DFT results

monoclinic CBr4 in C2/c, at 2 GPa / r2SCAN+D3(BJ) / longest C–X distance (X = first-shell neighbor) 1.946 angstrom / dilatation ΔV/V -14.07 %
C$_{17}$H$_{15}$NO$_4$ in No. 1 / rVV10 (remark: doubtful: the result may have an error that comes from the set-up or the analysis) / longest C–X distance (X = first-shell neighbor) 1.518 angstrom
C12H12N2Te2 in P-1, at 1 GPa / r2SCAN+D3(BJ) / longest C–X distance (X = first-shell neighbor) 1.489 angstrom / dilatation ΔV/V -6.989 %
post-aragonite CaCO$_3$, at 2 gigapascals / r²SCAN / longest C–X distance (X = first-shell neighbor) 1.300 angstrom / dilatation ΔV/V -2.606 %